Simulation summary

Formula; Space group; Case; Method; Remark; Result
triclinic GaGe10Si6Sn7; P1, #1; middle pair; HSE; doubtful; density of states within about 0.4 eV of the Fermi level 0.096 states/eV per atom
ZnHgBa4Cu2O8; I4/mmm; -; MACE-MPA-0 (machine-learned potential); -; "transverse speed of sound in a polycrystal 2.011 km/s; elastic Debye temperature 253.8 K"
orthorhombic intermetallic Mg3ZrPt2(1 1 0) slab; Pmc2_1, #26; 3.7 Å film; PET-OMat-S (machine-learned potential); -; surface energy 1.2 J/m²
hexagonal Bi2Ge3O9; P6_3/m, #176; Fe incorporated on the Ge sublattice (Fe_Ge), 1 in 6; r²SCAN; doubtful: two programs disagree under PBEsol; substitution energy 2.2 eV
orthorhombic TaW3S8 (tantalum tungsten sulfide); Imm2, #44; neutral W vacancy defect (Vac_W) (site 1 of 2), 24-atom cell; rVV10; -; density of states within about 0.4 eV of the Fermi level 0.412 states/eV per atom
Ti2ZnAl; P4/mmm; (110) surface, 7.9 Å film; r²SCAN; -; work function 4.0 eV
orthorhombic intermetallic Ba2Mg4GaSn3; C222, #21; Zn incorporated on the Mg sublattice (Zn_Mg) (site 2 of 3), 1 in 12; GGA-PBEsol; -; density of states within about 0.4 eV of the Fermi level 0.348 states/eV per atom
monoclinic Ta2SnO6 (tantalum tin oxide); C2/m, #12; (1 1 0) face, 7.1 Å film; HSE; doubtful: the cells may differ in a second way, such as a distortion that only some of them made, so their differences needn't come from the stated change; calculated smallest direct gap 3.874 eV